[r²SCAN ΔSCF on r²SCAN+rVV10 geometries] Ru(0001), with a full layer of H in fcc hollows, Si atom (in C8H23N2Si; bonded to 2 H and 2 N, and to 2 Ru of the surface) of reacted SiH2(NEt2)2 (turned into C8H23N2Si (with H from the slab, on Ru)), coverage 0.63 per nm² (remark: not checked against measurements; other products may be lower): core-level Si 2p3/2 binding-energy shift (relative to Si bonded to 2 H and 2 N in gaseous SiH2(NEt2)2, after adding the adsorbate-free surface's work function) = 0.01 eV, initial-state part of the Si 2p3/2 shift (relative to Si bonded to 2 H and 2 N in gaseous SiH2(NEt2)2, after adding the adsorbate-free surface's work function) = 2.78 eV, final-state (screening) part of the Si 2p3/2 shift (relative to Si bonded to 2 H and 2 N in gaseous SiH2(NEt2)2, after adding the adsorbate-free surface's work function) = -2.77 eV
[HSE06] hafnon (HfSiO4), Si_{Hf}, spin-polarized, total moment 0 μB at charge state 0 and 1 μB at charge state -1 (remark: such energies were too low in their lab check): vertical emission energy for recombination of a conduction band electron with the defect in charge state 0 = 0.13 eV, vertical defect-to-conduction-band transition energy, initial charge -1 = 4.30 eV, vertical emission energy for recombination of a valence band hole with the defect in charge state -1 = 2.94 eV, vertical photoionisation energy for hole release from charge state 0 = 7.11 eV
[PBEsol] amorphous InGaZnO4 surface with 6.9 OH groups per nm², band of the bend of OH bonded to Ga (the lower in wavenumber of 2 such; one mode per cell) at the reacting site before the step O-H* + AlMe3 → O-AlMe2* + CH4, cell covering 1.2 square nanometres (remark: such values missed their lab check in r2SCAN+rVV10; one small patch, and a learned potential made the glass): ω_harm = 814 cm⁻¹
[r²SCAN-D4/SMD//B3LYP-D4 with no outer waters] aqueous conversion of [Ce(C6H15NO3)(H2O)5]³⁺ (capped square antiprismatic, doublet, ligand bound by 3 alcohol OH and 1 amine N, protonated at coordinated alcohol O ×3) to [Ce(C6H15NO3)(H2O)6]³⁺ (bicapped square antiprismatic, doublet, ligand bound by 3 alcohol OH and 1 amine N, protonated at coordinated alcohol O ×3), balanced by liquid water; ligand, in any protonation state: triethanolamine (remark: not checked against measurements; Ce's f orbital was held fixed, which can move it by several kJ/mol): ΔG° at 25 °C = 15.6 kJ/mol
[binary-encounter-Bethe (BEB) theory on G0W0 levels//ωB97X-D3(BJ)] gaseous Mo(CF3)F5, name: pentafluoro(trifluoromethyl)molybdenum (remark: not checked against measurements): σ_ion (total, electron impact, 15 eV) = 0.126 Å², σ_ion (total, electron impact, 20 eV) = 1.73 Å², σ_ion (total, electron impact, 30 eV) = 6.14 Å², σ_ion (total, electron impact, 50 eV) = 11.1 Å², σ_ion (total, electron impact, 70 eV) = 13.4 Å², σ_ion (total, electron impact, 100 eV) = 14.6 Å²
[DD-RSH-CAM] orthorhombic YF3 [Pnma], Ca on Y's site (remark: a lower state may be missing; a charge may not be stable; this method missed its lab check on levels): E_ZPL (electron capture, initial charge 0) = 10.29 eV, relaxation energy for electron capture in charge state 0 = 2.16 eV, average phonon energy for electron capture in charge state 0 = 40 meV, lower-bound Huang-Rhys factor for capture of an electron by the defect with charge 0 = 53.6, classical energy barrier to non-radiative electron capture by the defect in charge state 0 = 7.65 eV, luminescence band maximum for radiative capture of an electron by the defect with charge 0 = 8.13 eV
[LAK ΔSCF on r²SCAN geometries] amorphous Al2O3 between TiN(001) electrodes, O atom (bonded to 3 Al at 1.73 to 1.82 Å; 2.7 Å from the defect's centre; 3.8 Å into the amorphous Al2O3 from the electrode's outer plane) at interstitial O (1.9 Å into the amorphous Al2O3 from the electrode's outer plane) in a stack (remark: atoms' shifts narrowly missed their lab check; one small model of the interface; the stack has a lower, rebuilt form; includes a wider rearrangement of the stack; the oxide's binding energies are probably too high): O 1s core-electron binding energy (CEBE) from the Fermi level, with one-line calibration to experiment = 532.68 eV
[HISS] H interstitial in amorphous In-Sn-Zn-O (In:Sn:Zn = 1:1:1), sample average (remark: a learned potential made the glass; the activation energy is too high, to judge by measurements on In-Ga-Zn oxides): long-range migration barrier from the lowest-energy site, charge state +1 = 1.60 eV
[r²SCAN] non-crystalline In–Ga–Zn oxide with [In]:[Ga]:[Zn] = 5:1:6, O atom (bonded to 2 In, 1 Ga and 1 Zn; to 1 In, 1 Ga and 1 Zn without the defect; 3.23 Å from the defect) at interstitial H (charge +1; as a hydroxyl; nearest metals In at 2.6 Å, In at 2.7 Å, In at 2.7 Å, Zn at 2.9 Å and Ga at 2.9 Å) (remark: not checked against measurements; a learned potential made the glass; includes a lasting rearrangement of the glass; without the cell's charged background, about 0.2 eV higher per unit of positive charge; with the core hole its sign may differ): initial-state ΔBE(O 1s) vs. the O mean in the defect-free film = 0.58 eV, initial-state O 1s core-level binding energy shift relative to the same atom in the defect-free structure = 0.38 eV
[r²SCAN+rVV10] tetragonal (P42/nmc) Hf0.5Zr0.5O2 with Ga on 3.12% of the cation sites and F on 1.56% of the anion sites, stress-free, one quasi-random Zr16Hf15GaO63F cell: mean Z* of Ga = 3.28 e, mean Z* of Hf = 5.28 e, mean Z* of Zr = 5.37 e, mean Z* of O = -2.65 e, mean Z* of F = -1.62 e
[HISS] zinc-blende GaAs [F-43m], Mo on Ga's site, net spin 2 μB at charge +1 and 1 μB at charge 0 (remark: the spin is unsure; such barriers missed their lab check, and real ones can be far lower): classical electron capture barrier at charge +1 from the configuration coordinate diagram = 1.55 eV, Marcus barrier height for electron trapping at the defect with charge +1 = 1.69 eV, Marcus-theory energy barrier to hole capture, initial charge 0 = 2.20 eV
[r²SCAN ΔSCF] non-crystalline In–Ga–Zn oxide with [In]:[Ga]:[Zn] = 1:4:1, Ga atom (neighbours O at 1.80, 1.83, 1.88 and 1.96 Å; nearest metal Ga at 3.09 Å; 3.34 Å from the defect) at an O vacancy (charge +2; the missing O was bonded to 3 Ga; nearest metals Ga at 2.4 Å, Ga at 2.8 Å, Ga at 2.9 Å, Ga at 3.2 Å and Ga at 3.3 Å) (remark: not checked against measurements; a learned potential made the glass; includes a lasting rearrangement of the glass; without the cell's charged background, about 0.2 eV higher per unit of positive charge): Ga 2p chemical shift in binding energy, referenced to the average of all Ga sites in the defect-free film = 0.26 eV
[r²SCAN+rVV10] MFM capacitor at V = 0 (film: Pca21 ZrO2 (001), both electrodes: Ir (110)), 8 cation planes thick, fcc Ir strained to fit the film, abrupt single-domain model, polarization counted from cubic fluorite, polarized from bottom to top, with one O moved from the film's outermost layer into the electrode at the top interface, one per 80 Å², neutral cell (remark: this method missed its lab check; an electrode reconstructed; the defect may be spread over several sites; includes a change in the film far from the defect; includes a slide or shear of the stack): energy change on moving that oxygen atom into the electrode = 4.32 eV
[optB86b-vdW on r²SCAN geometries] OsAl [Pm-3m, #221], indium diffusion by exchange with a vacancy, Al-substitutional, in a pair with V_Al, rich limits at Δμ_i = 0 or zero vacancy formation energy, whichever is reached first, without other compounds (remark: the same calculation in r2SCAN missed its lab check; an upper bound; diffusion in real samples may be far faster): diffusion activation energy at the equilibrium vacancy concentration under Os-rich conditions = 5.57 eV, diffusion activation energy at the equilibrium vacancy concentration under Al-rich conditions = 6.31 eV
[r²SCAN] 2H-WSe2 [P63/mmc, #194], P_{Se}-Cl_{Se} pair, 2H polytype, at the measured lattice, charge 0, C3v symmetry, atom: the defect's Cl, with 3 W as neighbours: on-site IFC along the stiffest principal axis (rest of the lattice fixed) = 10.3 eV/Å², middle eigenvalue of the on-site force-constant matrix with all other atoms held fixed = 9.18 eV/Å², lowest eigenvalue of the single-atom Hessian (all other atoms frozen) = 8.99 eV/Å²
[r²SCAN-D4//ωB97X-D3(BJ)] gas-phase dissociative electron attachment e⁻ + Zn(dmp)2 → Zn(dmp)⁻ (rearranged) + dmp, dmp: 3-dimethylaminopropyl (remark: not checked against measurements): thermodynamic threshold energy at 0 K = 2.66 eV